Computed values

Crystal	Symmetry	System	Functional	Remark	Result
monoclinic zirconia	-	N_O center, Wyckoff 4e, first shell of 3 Zr + 1 O, mean neighbour distance 2.21 Å, at the chemical-potential limit most favourable to the defect (N: -1.03 eV, O: -4.17 eV, zero = pure element)	r2SCAN with HSE06 band edges	an unsure finite-size correction; not checked against measurements	defect formation energy of the +5 charge state for E_F at the valence band edge -4.30 eV; defect formation energy of the +4 charge state for E_F at the valence band edge -3.86 eV
2H-molybdenum diselenide	P6₃/mmc, hexagonal	Oᵢ center, at the chemical-potential limit giving the lowest formation energy, Δμ(O) = -2.11 eV (elemental reference)	r2SCAN+rVV10 with HSE06 band edges	a lower state may be missing; not checked against measurements	defect formation energy of the +2 charge state for E_F at the valence band edge 3.04 eV; defect formation energy of the 0 charge state for E_F at the valence band edge 2.17 eV; defect formation energy of the -1 charge state for E_F at the valence band edge 3.49 eV; defect formation energy E^f for a mid-gap Fermi level 2.17 eV